Computed values

Zr2PtCu (Amm2) was studied in r2SCAN, where its second-order elastic constant C44 equals 7.4 GPa, its second-order elastic constant C55 equals 83.0 GPa and its second-order elastic constant C66 equals 74.8 GPa.
Within r²SCAN+rVV10, Sr₄YSe₅ (I4/m) is found to have a second-order elastic constant C11 of 118 GPa, a second-order elastic constant C12 of 27.1 GPa, a second-order elastic constant C13 of 14.8 GPa, a second-order elastic constant C33 of 132 GPa, a second-order elastic constant C44 of 23.8 GPa and a second-order elastic constant C66 of 36.7 GPa.
Within r²SCAN+U, Sr7Mn4O12 (P21/c) is found to have a second-order elastic constant C44 of 43.7 GPa, a second-order elastic constant C55 of 56.5 GPa, a second-order elastic constant C66 of 56.2 GPa, a second-order elastic constant C15 of -10.8 GPa, a second-order elastic constant C25 of 4.8 GPa and a second-order elastic constant C35 of -9.8 GPa.
Y₆In₂ON (Fm-3m) was studied in r2SCAN, where its second-order elastic constant C11 equals 173 GPa, its second-order elastic constant C12 equals 47.4 GPa and its second-order elastic constant C44 equals 62.7 GPa.
Within r2SCAN, Ti₂Rh₅Al (Pbam) is found to have a second-order elastic constant C44 of 139 GPa, a second-order elastic constant C55 of 146 GPa and a second-order elastic constant C66 of 73.1 GPa.
Within r2SCAN, Na2Ba6Si4O15 (P21/c) is found to have a second-order elastic constant C44 of 39.3 GPa, a second-order elastic constant C55 of 43.0 GPa, a second-order elastic constant C66 of 47.7 GPa, a second-order elastic constant C15 of 4.6 GPa, a second-order elastic constant C25 of 4.6 GPa and a second-order elastic constant C35 of 1.4 GPa.
RbAuH₄ (C2/c) was studied in r2SCAN, where its second-order elastic constant C46 equals 3.6 GPa.
Within r²SCAN+U, TlFeTeO₆ (P-31c) is found to have a second-order elastic constant C11 of 272 GPa, a second-order elastic constant C12 of 136 GPa, a second-order elastic constant C13 of 95.3 GPa, a second-order elastic constant C33 of 175 GPa, a second-order elastic constant C44 of 48.3 GPa and a second-order elastic constant C15 of 2.7 GPa.
Within r2SCAN, LaYGe₂ (Pmc2₁) is found to have a second-order elastic constant C44 of 42.3 GPa, a second-order elastic constant C55 of 73.8 GPa and a second-order elastic constant C66 of 41.9 GPa.
Gd₆CoCl₁₀ (P-1) was studied in r²SCAN+rVV10, where its second-order elastic constant C45 equals 4.7 GPa, its second-order elastic constant C46 equals -1.4 GPa and its second-order elastic constant C56 equals -0.9 GPa.
Cr₃Fe₂N (P4₁2₁2) was studied in r2SCAN, where its second-order elastic constant C11 equals 239 GPa, its second-order elastic constant C12 equals 55.7 GPa, its second-order elastic constant C13 equals 91.8 GPa, its second-order elastic constant C33 equals 217 GPa, its second-order elastic constant C44 equals 123 GPa and its second-order elastic constant C66 equals 105 GPa.
CsCr₅Te₈ (C2/m) was studied in r²SCAN+rVV10, where its second-order elastic constant C11 equals 66.4 GPa, its second-order elastic constant C12 equals 24.4 GPa, its second-order elastic constant C13 equals 28.1 GPa, its second-order elastic constant C22 equals 82.5 GPa, its second-order elastic constant C23 equals 28.9 GPa and its second-order elastic constant C33 equals 62.9 GPa.